Calculated properties

## FeNbPt6 (P4/mmm, no. 123)
r2SCAN with spin–orbit coupling results
magnetocrystalline anisotropy constant: 0.20 MJ/m³
anisotropy energy E_ani: 0.15 meV per magnetic atom

## Br8Fe2Fr (C2/m, no. 12)
r2SCAN+U+rVV10 results
DOS(E_F) (with SOC): 0.15 per eV per atom

## Br2I4Rb2Te (C2/m, no. 12)
r2SCAN+rVV10 results
minimum Te–Br interatomic distance: 2.72 Å
minimum Te–I interatomic distance: 2.94 Å
minimum Rb–Br interatomic distance: 3.47 Å

## LiPrSn2 (Cmcm, no. 63)
DFT (r2SCAN) results
Re(ε) at 633 nm: 0.87
absorptive part ε_2 of the complex permittivity for 633 nm light: 19

## Ba2BiGaO (P21/m, no. 11)
r2SCAN+rVV10 results
volume: 30.8 Å^3/atom

## CoSiV (Pnma, no. 62)
DFT (r2SCAN) results
net spin moment: 0.00 μB per atom

## V2WMo2 (C2/m)
DFT (r2SCAN) results
volume: 14.7 Å^3/atom

## CoNiO6Te2 (C2, no. 5)
r2SCAN+U results
Bader partial charge averaged over Ni sites: 1.36 e
Bader partial charge averaged over Co sites: 1.40 e
Bader partial charge averaged over Te sites: 2.34 e
Bader partial charge averaged over O sites: -1.24 e

## Br6LaRbZn (P-31c, no. 163)
r2SCAN+rVV10 results
electron effective mass for density of states calculations: 2.1 m₀
N_c at 300 K: 7.4e+19 cm^-3
energy distance from the lowest conduction band to the next: 0.00 eV
effective mass (holes): 8.7 m₀
DOS effective mass m*_DOS (holes): 13 m₀
effective DOS N_v (T = 300 K): 1.2e+21 cm^-3

## C12H9Br2IN2Zn (P-1, no. 2)
r2SCAN+rVV10 results
number of 2p electrons per carbon atom in filled states: 2.8
occupied C 2p band center relative to the valence band maximum: -5.13 eV
number of 5p electrons per iodine atom in filled states: 4.9
occupied I 5p band center relative to the valence band maximum: -1.49 eV
number of 4p electrons per bromine atom in filled states: 5.6
occupied Br 4p band center relative to the valence band maximum: -1.16 eV

## GeMn2Rh (F-43m, no. 216)
DFT (r2SCAN) results
interband ε_2 at 3 eV: 16
interband ε_2 at 5 eV: 7.8

## NpV2O6 (C2/m)
r2SCAN+U results
electron effective mass m*: 6.40 m₀